Computed values

Q: What does r2SCAN+rVV10 give for MgCeF6 [#148]?
A: The volumetric mass density is 4.07 g/cm³ and the cohesion energy is 5.34 eV atom⁻¹.

Task: estimate the DFT-r2SCAN result for Ra2LaSbO6 [Fm-3m].
Answer: volumetric mass density 8.05 g/cm³, energy relative to the most stable decomposition products -99 meV/atom and cohesion energy 5.46 eV atom⁻¹

Q: What does r2SCAN+U give for Fe3Mn4CaO12 [#204]?
A: The volumetric mass density is 5.18 g/cm³, the energy relative to the most stable decomposition products is 128 meV/atom and the total density of states (TDOS) at E_F is 0.14 per eV per atom.

Task: estimate the r2SCAN+D4 result for SiH4O [#9].
Answer: volumetric mass density 1.21 g/cm³ and energy relative to the most stable decomposition products 172 meV/atom